Task: estimate the r2SCAN+rVV10 result for Sr₅In₂As₆ [Pbam, No. 55].
Answer: distance to the next valence band 0.00 eV